Calculated properties

[PBEsol] Ta2VC3 [C2/m, #12], Pb dopant on a Ta site, 1 in every 10 substituted: density of states N(E) averaged over approximately EF ± 0.4 eV = 0.381 states/eV per atom
[PBE] TiTaAl2 [P2/m, #10], Cd dopant on an Al site (next to 6 Al, 2 Ta and 4 Ti), 1 in every 18 substituted: density of states N(E) averaged over approximately EF ± 0.4 eV = 0.892 states/eV per atom